Computed values

Q: What does r²SCAN+rVV10 give for a free-standing (011) film of 12 cation layers cut from monoclinic (P21/c) HfO2 (bare) (remark: not checked against measurements)?
A: The mean bond length in cation layer 1 (counted from the surface, mean of both faces) is 2.062 Å, the mean bond length in cation layer 2 (counted from the surface, mean of both faces) is 2.119 Å, the mean bond length in cation layer 3 (counted from the surface, mean of both faces) is 2.123 Å, the mean bond length in cation layer 4 (counted from the surface, mean of both faces) is 2.127 Å, the mean bond length in cation layer 5 (counted from the surface, mean of both faces) is 2.125 Å and the mean bond length in cation layer 6 (counted from the surface, mean of both faces) is 2.125 Å.

Task: estimate the r²SCAN+rVV10 result for a freestanding ZrO₂ membrane with (101) faces and 8 cation layers, derived from the polar oIII polymorph (Pca2_1) (polar c axis, 1 O replaced by 2 Cl apiece on each surface per 37 Å² cell, faces labeled by the as-cut polarization) (remark: not checked against measurements; the film left that phase as it relaxed, and what it became depends on the search).
Answer: mean bond length in cation layer 1 (counted from the polarization's positive face) 2.173 Å, mean bond length in cation layer 2 (counted from the polarization's positive face) 2.138 Å, mean bond length in cation layer 3 (counted from the polarization's positive face) 2.145 Å, mean bond length in cation layer 4 (counted from the polarization's positive face) 2.144 Å, mean bond length in cation layer 5 (counted from the polarization's positive face) 2.144 Å and mean bond length in cation layer 6 (counted from the polarization's positive face) 2.145 Å

Task: estimate the r²SCAN+rVV10 result for an isolated slab with 6 metal-atom layers built from bulk P21/c Hf₀.₅Zr₀.₅O₂ in the (100) orientation (alternating Hf/Zr planes, under -3% in-plane biaxial strain, no adsorbates) (remark: not checked against measurements).
Answer: mean bond length in cation layer 1 (counted from the surface, mean of both faces) 2.076 Å, mean bond length in cation layer 2 (counted from the surface, mean of both faces) 2.114 Å and mean bond length in cation layer 3 (counted from the surface, mean of both faces) 2.118 Å

Task: estimate the r²SCAN+rVV10 result for a free-standing (100) film of 6 cation layers cut from rutile (P42/mnm) TiO2 (2×2 cell, with 3 HF taken up on each face per 54 Å² cell) (remark: not checked against measurements).
Answer: mean bond length in cation layer 1 (counted from the surface, mean of both faces) 1.906 Å, mean bond length in cation layer 2 (counted from the surface, mean of both faces) 1.945 Å and mean bond length in cation layer 3 (counted from the surface, mean of both faces) 1.950 Å